Computed values

formula  functional  remark  thermochemical threshold at 0 K [eV]
gas-phase ion-pair dissociation e⁻ + InH<sub>3</sub>(CO) → InH<sub>2</sub>(CO)⁺ + H⁻ + e⁻  r2SCAN-D4//ωB97X-D3(BJ)  not checked against measurements  8.71
reaction CdBr<sub>2</sub>(g) + e⁻ → CdBr⁺(g) + Br(g) + 2e⁻  B2GP-PLYP-D3(BJ)//ωB97X-D3(BJ)  not checked against measurements  11.81